DFT results

1. Al6C3N2 (R-3m), Br substituting for C (4-fold site), 1 in 9: r²SCAN substitution energy 3.32 eV
2. PbSn3S4 (Pm), Cl substituting for S (site 3 of 4), 1 in 16: rVV10 substitution energy -0.06 eV